The (210) surface of CdZn3Te4 (space group P-43m) (ending in half a plane of CdZn over Te, from the bulk band edges) was studied in r²SCAN+rVV10, where its E_vac − E_VBM equals 5.42 eV.
Within DFT-r2SCAN, a (112)-oriented surface of Ruddlesden–Popper Ba3Sn2O7 (Ba (out of BaO) termination above O (out of BaO) and 2 O, from the bulk band edges) is found to have an E_vac − E_VBM of 4.38 eV.
A (10-17)-oriented surface of As2Te2S (space group R-3m) (Te termination above As, from the bulk band edges) was studied in DFT-HSE06, where its E_vac − E_VBM equals 5.34 eV.
A (100)-oriented surface of Sr2P4O12·6H2O (space group P-1) (Sr termination above O, from the bulk band edges) was studied in DFT-HSE06, where its E_vac − E_VBM equals 7.96 eV.
A (001)-oriented surface of C6H8CdI2N4 (space group C2/c) (H termination above CH, from the bulk band edges) was studied in r²SCAN+rVV10, where its E_vac − E_VBM equals 5.21 eV.
Within DFT-r2SCAN, a (10-10)-oriented surface of GaAlN2 (space group P3m1) (GaN termination above AlN, from the bulk band edges) is found to have an E_vac − E_VBM of 6.06 eV.
Within DFT-HSE06, the (010) surface of BaTiO3 (space group C2221) (ending in 2 O over Ba2Ti2O2, from the bulk band edges) is found to have an E_vac − E_VBM of 5.66 eV.
A (110)-oriented surface of spinel ZnGa2O4 (space group Fd-3m) (a half-occupied layer of O termination above a half-occupied layer of Ga, a half-occupied layer of O and ZnGaO2, from the bulk band edges) was studied in DFT-HSE06, where its E_vac − E_VBM equals 8.51 eV.
A (100)-oriented surface of YGaF6 (space group Fm-3m) (F termination above YGaF4, from the bulk band edges) was studied in DFT-HSE06, where its E_vac − E_VBM equals 12.72 eV.
A (10-12)-oriented surface of ScAlTeO6 (space group P-31c) (2 O termination above 2 O and AlTe, from the bulk band edges) was studied in DFT-HSE06, where its E_vac − E_VBM equals 8.88 eV.
Within DFT-HSE06, a (001)-oriented surface of BaPr2MnS5 (space group I4/mcm) (a half-occupied layer of BaMn termination above 2 S, from the bulk band edges) (remark: 4f levels left out) is found to have an E_vac − E_VBM of 4.04 eV.
Within DFT-HSE06, the (11-20) surface of Mg3Ga2S6 (space group R3) (ending in MgS2 over 2 Mg, from the bulk band edges) is found to have an E_vac − E_VBM of 6.58 eV.